According to transition-state theory on RPBE//r2SCAN+rVV10, the etch step (*O)3Si(CH3) + OH(g) → (*O)3Si(CH2•) + H2O(g) (OH• taking H) on (101) surface of α-cristobalite SiO₂ with a single-silanol density of 4.9 nm⁻² (1.63 nm² surface cell) (remark: r2SCAN+rVV10 missed its lab check on barriers; a barrierless path may exist; semilocal DFT tends to lower or remove radicals' barriers) has a log10 of the rate of crossing the barrier in s⁻¹ (from the gas at 1 Torr, per free site, 250 °C) of 5.0 and a log10 of the rate of crossing the barrier in s⁻¹ (from the gas at 1 Torr, per free site, 600 °C) of 4.0.